Simulation summary

BiAgCs2I4Br2 (I4/mmm, No. 139)
functional: r²SCAN
remark: doubtful: the cell and its end members may not have kept one structure
ΔE_mix vs. Fm-3m Cs2AgBiBr6 and Fm-3m Cs2AgBiI6: 5.213 meV/atom